Simulation summary

Task: estimate the r2SCAN result for Hg2Zn2Se3Te [R3m] (remark: without LO-TO splitting).
Answer: ω_max(Γ) 220 cm^-1

Task: estimate the PBEsol result for cesium hexachloroantimonate [R-3] ((0001) in-plane biaxial strain of +2.4%).
Answer: lowest Γ-point phonon frequency excluding acoustic modes (imaginary reported as negative) 27.18 cm^-1, average high-frequency dielectric constant 3.010, mean long-wavelength refractive index 1.735 and signed birefringence (n_ε − n_ω) 0.050

Q: What does PBEsol give for Sc4Au3 intermetallic [R-3m] (remark: without LO-TO splitting)?
A: The ω_max(Γ) is 226 cm^-1.

Task: estimate the PBEsol result for RbVTe3 [C2221].
Answer: mean atomic volume 31 Å³ per atom

Q: What does HSE06 give for ordered BeZn0.5Hg0.5S2 [P-42m] ((001) in-plane biaxial strain of -1%) (remark: without LO-TO splitting)?
A: The ω_max(Γ) is 556 cm^-1.

Task: estimate the AM05 result for barium telluride [Pm-3m] ((001) in-plane biaxial strain of -1%).
Answer: calculated band-gap energy 0.7 eV

Q: What does PET-OMat-S (machine-learned potential) give for Cu3AuAl4 [P4/mmm] (remark: doubtful: it relaxed to a cell whose proportions differ from the given one's by over 8%)?
A: The c11 is 138.5 GPa, the c12 is 120.1 GPa, the c13 is 103.9 GPa, the c33 is 113.3 GPa and the c44 is -6.32 GPa.

Q: What does r²SCAN+D3(BJ)-ATM give for MgIn2SiN4 [I-42m] (remark: without LO-TO splitting)?
A: The ω_max(Γ) is 782 cm^-1.

Q: What does r²SCAN+D3(BJ) give for TiBrCl2 [P1]?
A: The maximum phonon frequency at Γ (simulation cell) is 359.8 cm^-1 and the largest single-site spin moment (m_max) is 0.852 μ_B.

Task: estimate the OFR2 result for Li3UO4 [I4/mmm] (+3% uniaxial strain along [100]).
Answer: largest single-site spin moment (m_max) 1.050 μ_B, E_strain 5.621 meV atom⁻¹ and axial stress under uniaxial loading (tensile positive) 5.802 GPa

Task: estimate the SCAN result for KIrS2 [R3m] (-1.5% uniaxial strain along [0001]).
Answer: mean atomic volume 20 Å³ per atom

Task: estimate the LDA result for MoGeO2 [C2/m] (remark: doubtful: it includes the strain energy of another functional's geometry).
Answer: heat of formation -1.4 eV/atom

Q: What does PBEsol give for rubidium selenide (RbSe) [P-6m2] (remark: without LO-TO splitting)?
A: The ω_max(Γ) is 234 cm^-1.

Q: What does HSE06 give for ordered NbAs0.125P0.875 [Cmm2] (under an applied pressure of 6 GPa)?
A: The mean atomic volume is 15 Å³ per atom.

Task: estimate the HSE06 result for Ti3Sn intermetallic [Pm-3m] ((001) in-plane biaxial strain of -1.6%).
Answer: calculated band-gap energy 0.0 eV

Q: What does r2SCAN give for silver tetracyanoborate [P-43m] (-3% uniaxial strain parallel to [001])?
A: The D_calc is 1.957 g/cc, the ⟨d_NN⟩ is 1.303 angstrom, the shortest C–neighbor distance in the first coordination shell is 1.150 angstrom, the largest C–ligand distance in the first coordination shell is 1.150 angstrom and the strain averaged over the two transverse directions is 1.422 %.
Experimentally, unstrained AgBC4N4 (cubic, P-43m) has a density of 1.964 g/cm³ (X-ray density).